Calculated properties

Task: estimate the HSE06 on r2SCAN geometries result for an O atom (bonded to 3 In and 1 Zn at 2.08 to 2.30 Å) in a-InGaZnO (In:Ga:Zn = 4:1:1) (no defects, quench #5) (remark: such values missed their lab check; a learned potential made the glass).
Answer: ¹⁷O quadrupolar coupling constant C_Q 1.71 MHz

Task: estimate the LAK on r2SCAN geometries result for an O atom (bonded to 3 In and 1 Zn; 2.40 Å from the defect) at interstitial H (charge +1; as a hydroxyl; nearest metals Zn at 2.3 Å, Zn at 2.3 Å, In at 2.5 Å, In at 2.6 Å and In at 2.7 Å) in amorphous InZnO_x (In/Zn = 5/1) (remark: such values missed their lab check; a learned potential made the glass).
Answer: ¹⁷O quadrupolar coupling constant C_Q 0.91 MHz

Q: What does HSE06 on r2SCAN geometries give for an O atom (bonded to 3 In; 3.02 Å from the defect) at an O vacancy holding one H (charge +1; as H on metal; the missing O was bonded to 4 In; nearest metals In at 2.0 Å, In at 2.1 Å, In at 2.2 Å, In at 2.9 Å and In at 3.5 Å) in amorphous In₂O₃ (a-In₂O₃) (remark: such values missed their lab check; a learned potential made the glass)?
A: The ¹⁷O quadrupolar coupling constant C_Q is 5.99 MHz.

Q: What does HSE06 on r2SCAN geometries give for an O atom (neighbours Ga at 1.80 Å (which has 4 O), Ga at 1.82 Å (4 O), In at 2.20 Å (6 O); 2.54 Å from the defect) at an O vacancy (charge +2; the missing O was bonded to 1 In and 2 Ga; nearest metals Ga at 2.6 Å, In at 2.7 Å, In at 2.9 Å, Ga at 2.9 Å and Ga at 3.5 Å) in amorphous InGaO_x (In/Ga = 2/1) (remark: such values missed their lab check; a learned potential made the glass; includes a lasting rearrangement of the glass)?
A: The ¹⁷O quadrupolar coupling constant C_Q is 5.48 MHz and the EFG tensor asymmetry is 0.30.

Task: estimate the HSE06 on r2SCAN geometries result for an O atom (bonded to 3 In and 1 Ga at 1.96 to 2.24 Å) in a-InGaZnO (In:Ga:Zn = 3:2:1) (no defects, quench #7) (remark: such values missed their lab check; a learned potential made the glass).
Answer: ¹⁷O quadrupolar coupling constant C_Q -1.25 MHz

Q: What does LAK on r2SCAN geometries give for an O atom (bonded to 1 Ga and 2 Zn; to 1 Ga and 3 Zn without the defect; 3.89 Å from the defect) at interstitial H (charge +1; as a hydroxyl; nearest metals Zn at 2.4 Å, In at 2.5 Å, Zn at 2.5 Å, In at 2.6 Å and Zn at 2.7 Å) in amorphous In-Ga-Zn oxide (In:Ga:Zn = 1:1:4) (remark: such values missed their lab check; a learned potential made the glass; includes a lasting rearrangement of the glass)?
A: The ¹⁷O quadrupolar coupling constant C_Q is 3.82 MHz.

Task: estimate the r2SCAN meta-GGA result for an O atom (bonded to 2 In and 1 Zn at 1.90 to 2.17 Å) in amorphous In-Ga-Zn oxide (In:Ga:Zn = 5:1:6) (defect-free, quenched sample 5) (remark: such values missed their lab check; a learned potential made the glass).
Answer: ¹⁷O quadrupolar coupling constant C_Q 5.80 MHz and EFG tensor asymmetry 0.54

Q: What does r2SCAN meta-GGA give for an O atom (bonded to 1 In and 3 Zn; to 4 Zn without the defect; 3.24 Å from the defect) at interstitial H (charge -1; as a hydroxyl; nearest metals Zn at 2.2 Å, Zn at 2.4 Å, Zn at 2.5 Å, Zn at 2.5 Å and Zn at 2.6 Å) in amorphous In-Zn oxide (In:Zn = 1:3) (remark: such values missed their lab check; a learned potential made the glass; it may ionize in a larger cell; metals trap two of the electrons, and in HSE06 such forms are almost never as stable as charge +1; the sign means little, as η is near 1)?
A: The ¹⁷O quadrupolar coupling constant C_Q is 2.20 MHz and the EFG tensor asymmetry is 0.95.

Q: What does HSE06 on r2SCAN geometries give for an O atom (bonded to 3 Ga at 1.84 to 1.93 Å) in amorphous InGaO_x (In/Ga = 1/2) (no defects, quench #7) (remark: such values missed their lab check; a learned potential made the glass)?
A: The ¹⁷O quadrupolar coupling constant C_Q is 6.82 MHz.

Q: What does LAK on r2SCAN geometries give for an O atom (bonded to 1 In and 2 Ga; 2.62 Å from the defect) at interstitial H (charge +1; as a hydroxyl; nearest metals Ga at 2.5 Å, Ga at 2.5 Å, Ga at 2.8 Å, Ga at 2.8 Å and In at 3.0 Å) in a-InGaZnO (In:Ga:Zn = 1:4:1) (remark: such values missed their lab check; a learned potential made the glass)?
A: The ¹⁷O quadrupolar coupling constant C_Q is 4.95 MHz.

Task: estimate the r2SCAN meta-GGA result for an O atom (bonded to 1 Ga and 2 Zn; 3.33 Å from the defect) at an O vacancy holding one H (charge -1; as H on metal; the missing O was bonded to 4 Zn; nearest metals Zn at 1.8 Å, Zn at 1.8 Å, Zn at 2.0 Å, Zn at 2.2 Å and Ga at 3.1 Å) in amorphous Ga-Zn oxide (Ga:Zn = 1:2) (remark: such values missed their lab check; a learned potential made the glass; it may ionize in a larger cell; metals trap two of the electrons, and in HSE06 such forms are almost never as stable as charge +1).
Answer: ¹⁷O quadrupolar coupling constant C_Q 3.03 MHz and EFG tensor asymmetry 0.81

Task: estimate the r2SCAN meta-GGA result for an O atom (bonded to 1 In and 3 Zn; 3.04 Å from the defect) at interstitial H (charge +1; as a hydroxyl; nearest metals Zn at 2.3 Å, Zn at 2.5 Å, Zn at 2.5 Å, In at 2.6 Å and Zn at 2.7 Å) in amorphous InZnO_x (In/Zn = 1/2) (remark: such values missed their lab check; a learned potential made the glass).
Answer: ¹⁷O quadrupolar coupling constant C_Q -2.52 MHz and EFG tensor asymmetry 0.83

Task: estimate the HSE06 on r2SCAN geometries result for an O atom (bonded to 1 Ga and 2 Zn at 1.81 to 1.93 Å) in amorphous GaZnO_x (Ga/Zn = 1/1) (no defects, quench #4) (remark: such values missed their lab check; a learned potential made the glass).
Answer: ¹⁷O quadrupolar coupling constant C_Q 5.16 MHz

Q: What does r2SCAN meta-GGA give for an O atom (bonded to 1 In, 1 Ga and 1 Zn; 2.90 Å from the defect) at an O vacancy holding one H (charge -1; as H on metal; the missing O was bonded to 2 In, 1 Ga and 1 Zn; nearest metals In at 1.7 Å, Zn at 2.2 Å, Ga at 2.3 Å, In at 3.1 Å and Ga at 3.4 Å) in a-InGaZnO (In:Ga:Zn = 2:3:1) (remark: such values missed their lab check; a learned potential made the glass; it may ionize in a larger cell; metals trap two of the electrons, and in HSE06 such forms are almost never as stable as charge +1)?
A: The ¹⁷O quadrupolar coupling constant C_Q is 4.88 MHz and the EFG tensor asymmetry is 0.17.

Q: What does r2SCAN meta-GGA give for an O atom (bonded to 3 In and 1 Zn; 3.92 Å from the defect) at interstitial H (charge -1; as H on metal; nearest metals Zn at 1.7 Å, In at 1.9 Å, Zn at 2.5 Å, Ga at 2.9 Å and In at 3.2 Å) in a-InGaZnO (In:Ga:Zn = 5:1:3) (remark: such values missed their lab check; a learned potential made the glass; usually not the lowest form at this charge)?
A: The ¹⁷O quadrupolar coupling constant C_Q is 2.01 MHz and the EFG tensor asymmetry is 0.65.

Task: estimate the LAK on r2SCAN geometries result for an O atom (bonded to 1 In and 1 Ga; 2.86 Å from the defect) at an O vacancy (charge +2; the missing O was bonded to 4 In; nearest metals In at 2.2 Å, In at 2.5 Å, In at 2.6 Å, In at 2.7 Å and In at 3.1 Å) in a-InGaZnO (In:Ga:Zn = 3:1:1) (remark: such values missed their lab check; a learned potential made the glass).
Answer: ¹⁷O quadrupolar coupling constant C_Q 4.51 MHz

Q: What does LAK on r2SCAN geometries give for an O atom (bonded to 4 In; 3.04 Å from the defect) at an O vacancy with one H 2.3 Å away (charge -1; as H on metal; the missing O was bonded to 4 In; the metals nearest to the vacant site are Ga at 1.6 Å, In at 2.2 Å, In at 2.3 Å, In at 2.6 Å and In at 3.7 Å) in amorphous InGaO_x (In/Ga = 3/1) (remark: such values missed their lab check; a learned potential made the glass; it may ionize in a larger cell; metals trap two of the electrons, and in HSE06 such forms are almost never as stable as charge +1)?
A: The ¹⁷O quadrupolar coupling constant C_Q is 1.58 MHz.

Task: estimate the HSE06 on r2SCAN geometries result for an O atom (bonded to 1 Ga and 2 Zn; 3.87 Å from the defect) at an O vacancy (charge 0; the missing O was bonded to 1 Ga and 2 Zn; nearest metals Zn at 1.6 Å, Ga at 1.6 Å, Zn at 2.1 Å, Zn at 3.3 Å and Ga at 3.3 Å) in a-InGaZnO (In:Ga:Zn = 1:1:2) (remark: such values missed their lab check; a learned potential made the glass; includes a lasting rearrangement of the glass).
Answer: ¹⁷O quadrupolar coupling constant C_Q -2.81 MHz

Task: estimate the r2SCAN meta-GGA result for an O atom (bonded to 2 In and 1 Zn; to 2 In and 2 Zn without the defect; 3.98 Å from the defect) at interstitial H (charge -1; as a hydroxyl; nearest metals Zn at 2.3 Å, Zn at 2.4 Å, In at 2.4 Å, Zn at 2.5 Å and Ga at 3.3 Å) in amorphous In-Ga-Zn oxide (In:Ga:Zn = 2:1:2) (remark: such values missed their lab check; a learned potential made the glass; it may ionize in a larger cell; metals trap two of the electrons, and in HSE06 such forms are almost never as stable as charge +1).
Answer: ¹⁷O quadrupolar coupling constant C_Q 3.95 MHz and EFG tensor asymmetry 0.64

Task: estimate the LAK on r2SCAN geometries result for an O atom (bonded to 3 In and 1 Zn; 2.58 Å from the defect) at interstitial H (charge -1; as a hydroxyl; nearest metals Zn at 2.1 Å, Zn at 2.4 Å, In at 2.7 Å, In at 2.8 Å and In at 2.9 Å) in amorphous InZnO_x (In/Zn = 2/1) (remark: such values missed their lab check; a learned potential made the glass; it may ionize in a larger cell; metals trap two of the electrons, and in HSE06 such forms are almost never as stable as charge +1).
Answer: ¹⁷O quadrupolar coupling constant C_Q 1.28 MHz

Task: estimate the r2SCAN meta-GGA result for an O atom (bonded to 1 In, 1 Ga and 1 Zn; 2.68 Å from the defect) at an O vacancy with one H 2.4 Å away (charge -1; as H on metal; the missing O was bonded to 3 In and 1 Ga; the metals nearest to the vacant site are Ga at 1.4 Å, In at 1.9 Å, In at 2.1 Å, In at 2.5 Å and Ga at 3.4 Å) in amorphous InGaZnO4 (remark: such values missed their lab check; a learned potential made the glass; it may ionize in a larger cell; metals trap two of the electrons, and in HSE06 such forms are almost never as stable as charge +1; the sign means little, as η is near 1).
Answer: ¹⁷O quadrupolar coupling constant C_Q 5.25 MHz and EFG tensor asymmetry 0.91

Q: What does HSE06 on r2SCAN geometries give for an O atom (bonded to 4 Zn at 1.91 to 1.98 Å) in amorphous In-Zn oxide (In:Zn = 1:5) (defect-free, quenched sample 3) (remark: such values missed their lab check; a learned potential made the glass)?
A: The ¹⁷O quadrupolar coupling constant C_Q is 1.65 MHz.

Q: What does LAK on r2SCAN geometries give for an O atom (bonded to 3 Ga; 3.65 Å from the defect) at an O vacancy (charge +2; the missing O was bonded to 3 Ga; nearest metals Ga at 2.2 Å, Ga at 2.3 Å, Ga at 2.4 Å, Ga at 2.9 Å and Ga at 3.3 Å) in amorphous GaZnO_x (Ga/Zn = 5/1) (remark: such values missed their lab check; a learned potential made the glass)?
A: The ¹⁷O quadrupolar coupling constant C_Q is 5.69 MHz.

Task: estimate the LAK on r2SCAN geometries result for an O atom (neighbours Zn at 1.94 Å (which has 4 O), Zn at 1.95 Å (4 O), Zn at 1.97 Å (4 O), Zn at 2.09 Å (4 O); 2.63 Å from the defect) at interstitial H (charge -1; as H on metal; nearest metals Zn at 1.8 Å, Zn at 1.8 Å, Zn at 2.6 Å, Zn at 2.8 Å and Zn at 2.8 Å) in amorphous GaZnO_x (Ga/Zn = 1/5) (remark: such values missed their lab check; a learned potential made the glass; usually not the lowest form at this charge).
Answer: ¹⁷O quadrupolar coupling constant C_Q 2.86 MHz and EFG tensor asymmetry 0.46

Task: estimate the HSE06 on r2SCAN geometries result for an O atom (bonded to 1 Ga and 3 Zn; to 2 Ga and 1 Zn without the defect; 3.41 Å from the defect) at interstitial H (charge +1; as a hydroxyl; nearest metals Ga at 2.3 Å, Zn at 2.4 Å, Zn at 2.4 Å, Ga at 2.7 Å and Zn at 2.7 Å) in a-InGaZnO (In:Ga:Zn = 1:3:2) (remark: such values missed their lab check; a learned potential made the glass; the sign means little, as η is near 1).
Answer: ¹⁷O quadrupolar coupling constant C_Q 2.20 MHz

Task: estimate the HSE06 on r2SCAN geometries result for an O atom (bonded to 3 In and 1 Zn at 2.03 to 2.35 Å) in a-InGaZnO (In:Ga:Zn = 10:1:1) (no defects, quench #6) (remark: such values missed their lab check; a learned potential made the glass).
Answer: ¹⁷O quadrupolar coupling constant C_Q 1.61 MHz

Q: What does r2SCAN meta-GGA give for an O atom (bonded to 1 In and 2 Ga at 1.87 to 2.13 Å) in amorphous InGaO_x (In/Ga = 1/5) (no defects, quench #8) (remark: such values missed their lab check; a learned potential made the glass)?
A: The ¹⁷O quadrupolar coupling constant C_Q is 5.32 MHz and the EFG tensor asymmetry is 0.48.

Q: What does r2SCAN meta-GGA give for an O atom (bonded to 2 Ga and 1 Zn; 1.80 Å from the defect) at interstitial H (charge +1; as a hydroxyl; nearest metals Ga at 2.4 Å, Zn at 2.5 Å, Ga at 2.6 Å, Ga at 3.0 Å and Ga at 3.1 Å) in amorphous GaZnO_x (Ga/Zn = 2/1) (remark: such values missed their lab check; a learned potential made the glass)?
A: The ¹⁷O quadrupolar coupling constant C_Q is 4.14 MHz and the EFG tensor asymmetry is 0.56.

Q: What does LAK on r2SCAN geometries give for an O atom (bonded to 2 In and 1 Ga; 2.93 Å from the defect) at interstitial H (charge -1; as H on metal; nearest metals Ga at 1.7 Å, In at 1.8 Å, Ga at 2.7 Å, In at 3.1 Å and Ga at 3.3 Å) in amorphous InGaO_x (In/Ga = 1/1) (remark: such values missed their lab check; a learned potential made the glass; usually not the lowest form at this charge; includes a lasting rearrangement of the glass)?
A: The ¹⁷O quadrupolar coupling constant C_Q is 5.50 MHz.

Task: estimate the LAK on r2SCAN geometries result for an O atom (bonded to 3 In and 1 Zn; 2.88 Å from the defect) at interstitial H (charge -1; as a hydroxyl; nearest metals In at 2.5 Å, In at 2.5 Å, In at 2.7 Å, Zn at 2.8 Å and In at 2.9 Å) in amorphous In-Zn oxide (In:Zn = 1:1) (remark: such values missed their lab check; a learned potential made the glass; it may ionize in a larger cell; metals trap two of the electrons, and in HSE06 such forms are almost never as stable as charge +1; the sign means little, as η is near 1).
Answer: ¹⁷O quadrupolar coupling constant C_Q -3.29 MHz

Q: What does HSE06 on r2SCAN geometries give for an O atom (bonded to 1 In and 3 Zn; 2.58 Å from the defect) at interstitial H (charge -1; as H on metal; nearest metals Zn at 1.7 Å, Zn at 1.8 Å, Zn at 1.9 Å, Zn at 2.4 Å and Ga at 3.1 Å) in a-InGaZnO (In:Ga:Zn = 1:3:6) (remark: such values missed their lab check; a learned potential made the glass; usually not the lowest form at this charge; includes a lasting rearrangement of the glass)?
A: The ¹⁷O quadrupolar coupling constant C_Q is 2.43 MHz.

Q: What does LAK on r2SCAN geometries give for an O atom (of a hydroxyl; neighbours Zn at 2.02 Å (which has 4 O), In at 2.22 Å (6 O), In at 2.28 Å (6 O); H at 0.989 Å; 0.99 Å from the defect) at interstitial H (charge -1; as a hydroxyl; nearest metals Zn at 2.3 Å, Ga at 2.6 Å, In at 2.7 Å, In at 2.7 Å and In at 2.8 Å) in amorphous In-Ga-Zn oxide (In:Ga:Zn = 1:2:1) (remark: such values missed their lab check; a learned potential made the glass; metals trap two of the electrons, and in HSE06 such forms are almost never as stable as charge +1; includes a lasting rearrangement of the glass)?
A: The ¹⁷O quadrupolar coupling constant C_Q is -5.03 MHz and the EFG tensor asymmetry is 0.67.